Simulation summary

Ru(cyclo[C(CH(CH3)2)CHCHC(CH2)CHCH]) adsorbed on Ru(0001) by rev-vdW-DF2 -> d_min(Ru_ads-Ru_surf) 2.36 Å, shortest interfacial C–Ru bond, adsorbate C to surface Ru 2.15 Å, length of the Ru–C bond in the adsorbed state 2.10 Å, r_max(C–C), adsorbate-internal bonds 1.54 Å